DFT results

LiYCu2As2 (P-3m1) by r²SCAN => bare Drude plasma energy 1.58 eV, energy of the lowest-lying plasmon 16.46 eV, opaque-surface solar absorptance α_sol 54 %, T_lum (film thickness 10 nm) 29 %, hyperbolic window width 0.00 eV, average interband ε₂ between 800 and 2500 nm 12
Sr2AgAu4Al3 (P-4m2) by r²SCAN => bare Drude plasma energy 5.13 eV, minimum unscreened plasma energy over polarizations 3.97 eV, energy of the lowest-lying plasmon 8.29 eV, plasmonic figure of merit −ε′/ε″ at 633 nm 1.3, opaque-surface solar absorptance α_sol 26 %, T_lum (film thickness 10 nm) 34 %
CuAg12Au3 (P4/mmm, tetragonal) by r²SCAN => bare Drude plasma energy 8.08 eV, minimum unscreened plasma energy over polarizations 8.01 eV, plasmonic figure of merit −ε′/ε″ at 633 nm 11, opaque-surface solar absorptance α_sol 12 %, T_lum (film thickness 10 nm) 61 %, hyperbolic window width 0.00 eV
NiPdIn4 (I4/mcm) by r²SCAN => bare Drude plasma energy 5.93 eV, minimum unscreened plasma energy over polarizations 5.13 eV, energy of the lowest-lying plasmon 12.28 eV, plasmonic figure of merit −ε′/ε″ at 633 nm 0.38, opaque-surface solar absorptance α_sol 30 %, T_lum (film thickness 10 nm) 25 %
Ca2PdPt (Fm-3m, cubic) by r²SCAN => bare Drude plasma energy 3.54 eV, energy of the lowest-lying plasmon 10.27 eV, plasmonic figure of merit −ε′/ε″ at 633 nm 1.1, opaque-surface solar absorptance α_sol 31 %, T_lum (film thickness 10 nm) 38 %, average interband ε₂ between 800 and 2500 nm 51
LaInGa (Imma, orthorhombic) by r²SCAN => bare Drude plasma energy 3.64 eV, minimum unscreened plasma energy over polarizations 3.03 eV, energy of the lowest-lying plasmon 12.23 eV, opaque-surface solar absorptance α_sol 50 %, T_lum (film thickness 10 nm) 30 %, hyperbolic window width 0.00 eV
Fe2Ni5Cu (I4/mmm, tetragonal) by r²SCAN => bare Drude plasma energy 6.36 eV, energy of the lowest-lying plasmon 11.33 eV, plasmonic figure of merit −ε′/ε″ at 633 nm 0.30, opaque-surface solar absorptance α_sol 32 %, T_lum (film thickness 10 nm) 16 %, hyperbolic window width 0.00 eV
Au2AgIn (I-4m2, tetragonal) by r²SCAN => bare Drude plasma energy 7.82 eV, minimum unscreened plasma energy over polarizations 7.22 eV, plasmonic figure of merit −ε′/ε″ at 633 nm 1.4, opaque-surface solar absorptance α_sol 19 %, T_lum (film thickness 10 nm) 27 %, hyperbolic window width 0.00 eV